First-principles data

compound & symmetry & case & observed & method & remark & result \\
\hline
rhombohedral graphite (carbon) & R-3m, no. 166 & - & C (diamond, Fd-3m): highest zone-centre phonon 1332 cm⁻¹ (single crystal, Raman) & rev-vdW-DF2 & doubtful: the k-mesh, or the interpolation on it, may be too coarse; without LO-TO splitting & highest optical phonon frequency at Γ 1562 1/cm \\
tetragonal CaH4KRb & I4mm, no. 107 & - & - & GGA-PBEsol & - & single-crystal elastic constant C33 38.74 GPa; single-crystal elastic constant C44 11.61 GPa; νH 0.215; polycrystalline P-wave velocity 4.352 km/s; shear sound speed (polycrystalline) 2.621 km/s; θD from elastic constants 319.0 K \\
tetragonal GeNiPd & P4/nmm, no. 129 & -1% axial strain in the [001] direction & - & SevenNet-l3i5 (machine-learned potential) & - & average volume per atom 13.9 Å^3/atom \\
rhombohedral ordered Cd0.5Zn0.5Se0.5Te0.5 & R3m, no. 160 & - & - & WC & - & formation energy per atom -0.43 eV per atom \\